AlAsO4 (I41md); AFQMC on cohesion (against r²SCAN); AFQMC correction to E_coh 0.05 eV/atom
Li2MgH4 (Pbam); AFQMC on cohesion (against r²SCAN); AFQMC correction to E_coh 0.02 eV/atom
CdAs2O6 (P-31m); AFQMC on cohesion (against r²SCAN); AFQMC correction to E_coh 0.05 eV/atom
Li4Ca3Si2N6 (C2/m); AFQMC on cohesion (against r²SCAN); AFQMC correction to E_coh -0.02 eV/atom
ZnAs2 (I4122); AFQMC on cohesion (against r²SCAN+rVV10); AFQMC correction to E_coh -0.23 eV/atom
calcite-type MgCO3; AFQMC on cohesion (against r²SCAN); AFQMC correction to E_coh -0.07 eV/atom
MgBe2N2 (P-3m1); AFQMC on cohesion (against r²SCAN); AFQMC correction to E_coh -0.10 eV/atom